[r²SCAN+D3(BJ)-ATM] Cd2SeTe (space group P-4m2, #115): highest zone-centre vibration of the computed cell = 176.0 cm⁻¹
[HSE06 hybrid DFT] Na2TiWN4 (space group I-4, #82): highest zone-centre vibration of the computed cell = 1022 cm⁻¹
[rVV10] H8N2IBr (space group P4mm, #99): highest zone-centre vibration of the computed cell = 3126 cm⁻¹, energy of mixing from H4NI and H4NBr in the P4/nmm structure = 4.159 meV/atom
[PET-OMat-S (machine-learned potential)] MnIn4 (space group Im-3m): highest zone-centre vibration of the computed cell = 234.2 cm⁻¹
[SevenNet-l3i5+D3(BJ) (machine-learned potential)] LiTeO3F (space group C2/m, #12) (remark: doubtful: it relaxed to a cell whose proportions differ from the given one's by over 8%): highest zone-centre vibration of the computed cell = 846.3 cm⁻¹
[PET-OMAD-S (machine-learned potential)] Hf3ZrPb8 (space group Cm, #8): highest zone-centre vibration of the computed cell = 142.4 cm⁻¹, energy of mixing from ZrPb2 and HfPb2 in the Cmcm structure = 0.531 meV/atom
[DFT (PBEsol)] Cu2SnS3 (space group Imm2, #44): highest zone-centre vibration of the computed cell = 345.0 cm⁻¹
[r2SCAN meta-GGA] CsRbSi2H4 (space group P1, #1): highest zone-centre vibration of the computed cell = 1937 cm⁻¹, energy of mixing from RbSiH2 and CsSiH2 in the C2 structure = 1.548 meV/atom
[HSE06 hybrid DFT] ZnCdAl3GaO8 (space group P-1): highest zone-centre vibration of the computed cell = 740.9 cm⁻¹, energy of mixing from ZnCdGa4O8 and ZnCdAl4O8 in the C2/m structure = 10.28 meV/atom
[DFT-LDA] GaTeI (space group P-1, #2): highest zone-centre vibration of the computed cell = 251.7 cm⁻¹
[DFT (PBEsol)] ZnPbTe2 (space group P-4m2): highest zone-centre vibration of the computed cell = 156.9 cm⁻¹
[DFT (PBEsol)] In5As3SO2 (space group Pmm2, #25): highest zone-centre vibration of the computed cell = 498.5 cm⁻¹
[DFT (PBEsol)] Mg2Zn2SO3 (space group Cm, #8): highest zone-centre vibration of the computed cell = 552.6 cm⁻¹, energy of mixing from MgZnS2 and MgZnO2 in the Cm structure = 35.25 meV/atom
[Stillinger-Weber (force field)] Zn3CdSe4 (space group Amm2): highest zone-centre vibration of the computed cell = 372.9 cm⁻¹, energy of mixing from CdSe and ZnSe in the P42/mnm structure = 12.38 meV/atom
[HSE06 hybrid DFT] InGa3S2Se4 (space group P1, #1): highest zone-centre vibration of the computed cell = 390.6 cm⁻¹, energy of mixing from Ga2SSe2 and In2SSe2 in the Imm2 structure = 3.656 meV/atom
[PET-OMat-S+D3(BJ) (machine-learned potential)] CdS (space group C2): highest zone-centre vibration of the computed cell = 312.9 cm⁻¹